| Formula | Symmetry | System | Functional | Result |
|---|---|---|---|---|
| orthorhombic TiNbAl6 | Cmmm, orthorhombic | - | DFT (PBEsol) | bulk modulus B_0 123 GPa |
| orthorhombic HfZrNi8As4 | Cmmm, orthorhombic | +1% (100) biaxial strain | MACE-MPA-0 (machine-learned potential) | strain energy E_s 2.134 meV per atom; average in-plane normal stress (+ tensile, − compressive) 2.490 GPa |
| orthorhombic Cd2ZnSSe2 | Cmc21, orthorhombic | -2.4% uniaxial strain parallel to [100] | PET-OMat-S (machine-learned potential) | average volume per atom 26.1 Å^3/atom |
| NaCaLuH6 | P-6 | -0.8% biaxial strain in the (11-20) plane | r2SCAN meta-GGA | m_e* 1.03 m_0 |